crystal & space group & system & theory & remark & result \\
\hline
Ti$_{3}$HfMn$_{4}$ & #69 & using the Ti$_{3}$TaMn$_{4}$ cell parameters & GGA-PBEsol & - & mean NN distance 2.546 angstrom; ⟨d$_{NN}$⟩ (Hf site, 8-fold coordination) 2.575 angstrom \\
scheelite-type gadolinium arsenate & - & - & GGA-PBEsol & - & formation enthalpy -2.42 eV atom⁻¹ \\
La$_{2}$TaNbO$_{8}$ & #5 & under biaxial strain of -0.8% in the (100) plane & HSE06 hybrid DFT & - & average volume per atom 13.6 Å3/atom \\
LuHf$_{2}$NbO$_{8}$ & #119 & - & MACE-MPA-0+D3(BJ) (machine-learned potential) & without LO-TO splitting & maximum zone-center phonon frequency (no LO-TO splitting) 936 cm-1 \\